Simulation summary

With BEEF-vdW, we obtain for a (010)-oriented orthorhombic HgZn$_2$O$_3$ surface (space group Fdd2, No. 43) (5.1 Å thick layer) a theoretical E$_g$ of 1.73 eV. Calculations on hexagonal Fe$_6$InGaB (space group P$\bar{6}$, No. 174) with DFT-HSE06 yield a DOS near E$_F$ (about ±0.4 eV) of 0.257 states/eV per atom, an electron spin polarization in an energy window around E$_F$ of -10.54 %, a maximum spin magnetic moment on a single atom of 3.053 μB and an energy of mixing ΔE$_{mix}$ (reference states: Fe$_6$Ga$_2$B and Fe$_6$In$_2$B, both in space group P$\bar{6}$2m) of 18.50 meV per atom. Calculations on antimony replacing sulfur (site 2 of 4) in triclinic In$_3$Ga$_5$Se$_4$S$_4$ (space group P1, No. 1) (site fraction 1/8) with r2SCAN+D3(BJ) yield a theoretical widest band gap in the vicinity of the Fermi level of 0.789 eV and a theoretical gap between the highest occupied and lowest unoccupied levels of 0.000 eV. Calculations on a (001)-oriented monoclinic Ag$_4$Al$_7$ surface (space group C2/m, No. 12) (13.1 Å thick layer) with EAM (force field) yield a γ$_{surf}$ of 1.13 J m⁻². With rVV10, we obtain for a neutral selenium vacancy (site 2 of 3) in monoclinic Hf$_2$Se$_3$Te (space group C2/m, No. 12) (24-site supercell) a DOS near E$_F$ (about ±0.4 eV) of 0.373 states/eV per atom. With DFT-PBEsol, we obtain for monoclinic La$_3$Rh$_2$In$_3$ (space group C2/m, No. 12) a Debye temperature (elastic) of 230.1 K. Calculations on a neutral Se-on-Cu antisite in a sheet of CuBiSeTe (32-atom cell, from the pure elements) with PBEsol+D3 (remark: doubtful: it includes the strain energy of another functional's geometry) yield an E$_f$ of 1.18 eV. Calculations on a (100)-oriented tetragonal Ta$_6$WMo surface (space group I4/mmm, No. 139) (9.1 Å thick layer) with r2SCAN+SOC (remark: doubtful: it includes the strain energy of another functional's geometry) yield a γ$_{surf}$ of 2.73 J m⁻².